1. reaction Ru(hfac)2(CO)2* → Ru(CF3C(O)CC(CF3)O)(hfac)(CO)2* + H* on Ru(0001) precovered with 13.2 Al per nm², 1.59 nm² cell, hfac: hexafluoroacetylacetonate: harmonic transition-state theory on optB88-vdW//rev-vdW-DF2 (remark: the same calculation in rev-vdW-DF2 missed its lab check on clean surfaces' barriers; the barrier may be too high, as the path starts above the reactants' lowest state; the surface itself rearranges; the layer rearranges into a higher form than its reference, and a lower one may exist; the search may have missed a lower arrangement of the layer; may be too fast, as any rise to the separated fragments isn't counted) log₁₀ of the surface reaction probability per collision from the gas phase at 300 °C 0.0
2. the reaction HCOOH* → HCO* + OH* on Rh(111) precovered with 3.0 PF3 per nm², 1.01 nm² cell: harmonic transition-state theory on optB88-vdW//rev-vdW-DF2 (remark: the same calculation in rev-vdW-DF2 missed its lab check on clean surfaces' barriers; the barrier may be too high, as the path starts above the reactants' lowest state; any barrier to entering the layer is left out) log10 of the reactive sticking coefficient at 300 °C, neglecting site blocking by the layer -1.8
3. the reaction MoI4* → MoI3* + I* on Mo(110) precovered with 7.1 CH3 per nm², 1.12 nm² cell: harmonic transition-state theory on optB88-vdW//rev-vdW-DF2 (remark: the same calculation in rev-vdW-DF2 missed its lab check on clean surfaces' barriers; the layer rearranges into a higher form than its reference, and a lower one may exist; may be too fast, as any rise to the separated fragments isn't counted) log10 of the reactive sticking coefficient at 300 °C, neglecting site blocking by the layer -4.2
4. dissociation of adsorbed SiH2I2 into adsorbed SiHI2 and H on the I-covered, Si-terminated TaSi2(10-12) surface (6.5 I nm⁻²), in-plane cell area 1.53 nm²: harmonic transition-state theory on r2SCAN+rVV10//rev-vdW-DF2 (remark: the same calculation in rev-vdW-DF2 missed its lab check on clean surfaces' barriers; the barrier may be far too high, as the path may not begin at the reactant's lowest pose; the surface itself rearranges; the search may have missed a lower arrangement of the layer; a lower path, on which other bonds change too, may exist; any barrier to entering the layer is left out) log10 of the reactive sticking coefficient at 300 °C, neglecting site blocking by the layer -21.2
5. reaction Ru(EtCp)2* → Ru(EtCp)* + (EtCp)* on Al-terminated RuAl(100) precovered with 13.6 H per nm², in-plane cell area 1.61 nm²: harmonic transition-state theory on r2SCAN+rVV10//rev-vdW-DF2 (remark: the same calculation in rev-vdW-DF2 missed its lab check on clean surfaces' barriers; any barrier to entering the layer is left out; DFT didn't follow the whole path; may be too fast, as any rise to the separated fragments isn't counted) log10 of the reactive sticking coefficient at 300 °C, neglecting site blocking by the layer -3.0
6. dissociation of adsorbed N₂H₄ into 2 adsorbed NH₂ on Ir(211) at a F precoverage of 12.8 nm⁻², in-plane cell area 1.09 nm²: harmonic transition-state theory on rev-vdW-DF2 (remark: this method missed its lab check on clean surfaces' barriers; the layer rearranges into a higher form than its reference, and a lower one may exist; any barrier to entering the layer is left out) log10 of the reactive sticking coefficient at 300 °C, neglecting site blocking by the layer 0.0
7. the reaction AlH2(EtCp)* → AlH(EtCp)* + H* on Al-terminated NiAl(100): harmonic transition-state theory on optB88-vdW//rev-vdW-DF2 (remark: the same calculation in rev-vdW-DF2 missed its lab check on barriers) log₁₀ of the surface reaction probability per collision from the gas phase at 300 °C 0.0
8. reaction AlH(CH3)2* → AlH(CH3)* + CH3* on Al-terminated γ-TiAl(110) precovered with 8.8 Cl per nm², in-plane cell area 1.37 nm²: harmonic transition-state theory on r2SCAN+rVV10//rev-vdW-DF2 (remark: the same calculation in rev-vdW-DF2 missed its lab check on clean surfaces' barriers; the layer has a lower arrangement that the search missed; the surface itself rearranges; counts from the reactant's rearranged layer; the top may be too high, as its layer is in a higher form than the reactant's; the search may have missed a lower arrangement of the layer; may include a further rebuilding of the surface; the layer is metastable; the slab's lower magnetic state isn't used) log10 of the reactive sticking coefficient at 300 °C, neglecting site blocking by the layer 0.0
9. elementary step SiH3N(CH3)2* → SiH2N(CH3)2* + H* on NiSi(111) (Ni/Si termination) precovered with 1.9 cyclopentadienyl (Cp) per nm², in-plane cell area 1.54 nm²: harmonic transition-state theory on rev-vdW-DF2 (remark: this method missed its lab check on clean surfaces' barriers; the saddle has no imaginary mode on a rigid slab; any barrier to entering the layer is left out; the saddle is mainly another motion than the bond's breaking; may be too fast, as any rise to the separated fragments isn't counted) log10 of the reactive sticking coefficient at 300 °C, neglecting site blocking by the layer -1.0
10. the reaction RuCl2(CO)3* → RuCl(CO)3* + Cl* on Ru/Si-terminated CsCl-type RuSi(110) precovered with 16.5 Ru per nm², 0.97 nm² cell: harmonic transition-state theory on RPBE//rev-vdW-DF2 (remark: the program warned about an electronic state; no saddle, as the path falls straight to the products; may be too fast, as any rise to the separated fragments isn't counted; further bonds break past the saddle) log₁₀ of the surface reaction probability per collision from the gas phase at 300 °C 0.0
11. cleavage of SiCl4* into SiCl3* + Cl* on a tetragonal WSi2(112) slab terminated by Si and pre-covered by 9.6 CO per nm², in-plane cell area 1.24 nm²: harmonic transition-state theory on RPBE//rev-vdW-DF2 (remark: the layer has a lower arrangement that the search missed; the barrier may be too high, as the path starts above the reactants' lowest state; the surface itself rearranges; counts from the reactant's rearranged layer; the top may be too high, as its layer is in a higher form than the reactant's; the search may have missed a lower arrangement of the layer; may include a further rebuilding of the surface; the layer is metastable; the barrier may be too low, as DFT didn't follow the whole path; may be too fast, as any rise to the separated fragments isn't counted) log10 of the reactive sticking coefficient at 300 °C, neglecting site blocking by the layer -19.9
12. the reaction MoO2Cl2* → MoOCl2* + O* on Si-terminated tetragonal MoSi2(112) precovered with 7.3 H per nm², 1.24 nm² cell: harmonic transition-state theory on r2SCAN+rVV10//rev-vdW-DF2 (remark: the same calculation in rev-vdW-DF2 missed its lab check on clean surfaces' barriers; the surface itself rearranges; the layer rearranges into a higher form than its reference, and a lower one may exist; may be too fast, as any rise to the separated fragments isn't counted) log10 of the reactive sticking coefficient at 300 °C, neglecting site blocking by the layer 0.0
13. AlH(CH3)2* ⟶ AlH(CH3)* + CH3* on Al/Ir-terminated IrAl(110) with a PF3 areal density of 2.9 per nm², in-plane cell area 1.02 nm²: harmonic transition-state theory on RPBE//rev-vdW-DF2 (remark: the layer rearranges into a higher form than its reference, and a lower one may exist) log10 of the reactive sticking coefficient at 300 °C, neglecting site blocking by the layer 0.0
14. the reaction Rh(CH2CHCH2)(CO)2* → Rh(CH2CCH2)(CO)2* + H* on Si-terminated MnP-type RhSi(011) (axes b < a < c) precovered with 3.8 N(CH3)2 per nm², 1.58 nm² cell: harmonic transition-state theory on RPBE//rev-vdW-DF2 (remark: the barrier may be too low, as DFT didn't follow the whole path; may be too fast, as any rise to the separated fragments isn't counted) log10 of the reactive sticking coefficient at 300 °C, neglecting site blocking by the layer -28.8
15. reaction SiH3CH3* → CH3* + SiH3* on Si-terminated Mo3Si(110) precovered with 7.4 CH3 per nm², in-plane cell area 1.35 nm²: harmonic transition-state theory on r2SCAN+rVV10//rev-vdW-DF2 (remark: the same calculation in rev-vdW-DF2 missed its lab check on clean surfaces' barriers; the layer has a lower arrangement that the search missed; the layer rearranges into a higher form than its reference, and a lower one may exist) log10 of the reactive sticking coefficient at 300 °C, neglecting site blocking by the layer -8.9
16. the reaction IrCl(CO)3* → IrCl(CO)2* + CO* on Si-terminated IrSi(011) (axes b < a < c) precovered with 3.8 N(CH3)2 per nm², 1.57 nm² cell: harmonic transition-state theory on RPBE//rev-vdW-DF2 (remark: the saddle has no imaginary mode on a rigid slab; any barrier to entering the layer is left out; may be too fast, as any rise to the separated fragments isn't counted) log10 of the reactive sticking coefficient at 300 °C, neglecting site blocking by the layer -11.6
17. dissociation of adsorbed SiH2Cl2 into adsorbed SiH2Cl and Cl on the Nb-covered, Si-terminated NbSi2(10-12) surface (16.9 Nb nm⁻²), in-plane cell area 1.53 nm²: harmonic transition-state theory on optB88-vdW//rev-vdW-DF2 (remark: the same calculation in rev-vdW-DF2 missed its lab check on clean surfaces' barriers; the layer has a lower arrangement that the search missed; the surface itself rearranges; the layer is metastable; further bonds break past the saddle) log₁₀ of the surface reaction probability per collision from the gas phase at 300 °C 0.0
18. reaction TaBr5* → TaBr4* + Br* on Al-terminated Al3Ta(110) precovered with 3.6 CH3CH(CH2)CH3 per nm², in-plane cell area 1.4 nm²: harmonic transition-state theory on rev-vdW-DF2 (remark: this method missed its lab check on clean surfaces' barriers; the layer rearranges into a higher form than its reference, and a lower one may exist; any barrier to entering the layer is left out; may be too fast, as any rise to the separated fragments isn't counted) log10 of the reactive sticking coefficient at 300 °C, neglecting site blocking by the layer -5.6